formula & symmetry & case & theory & result \\
\hline
CdSeS (S fraction 0.629) & F$\bar{4}$3m, no. 216 & randomly substituted solid solution & r²SCAN+rVV10 & mean first-shell distance R for Cd–Se pairs 2.63 Å; mean first-shell distance R for Cd–S pairs 2.54 Å \\
Sc3InN0.5C0.5 & Pm-3m & random alloy & r2SCAN & mean first-shell distance R for Sc–N pairs 2.24 Å; mean first-shell distance R for Sc–C pairs 2.25 Å \\